Task: estimate the LDA result for LiNbO2 (P63/mmc) (remark: without LO-TO splitting).
Answer: highest-frequency Γ mode without LO–TO splitting 721 cm^-1

Q: What does PBEsol give for B2 nitinol (Pm3̄m) (remark: without LO-TO splitting)?
A: The highest-frequency Γ mode without LO–TO splitting is 212 cm^-1.